DFT results

cubic Sr₄Cd intermetallic (Pm3̄m) by r2SCAN meta-GGA => volume 54 Å³ per atom
FeTaTeSe2 (Pm) by rVV10 (remark: not the ground state) => volume 23 Å³ per atom